ordered Sn0.5Ge0.5O2 in #119, uniaxial strain ε = +1.2% along [001] / DFT-r2SCAN (remark: without LO-TO splitting) / ω_max(Γ) 821 cm-1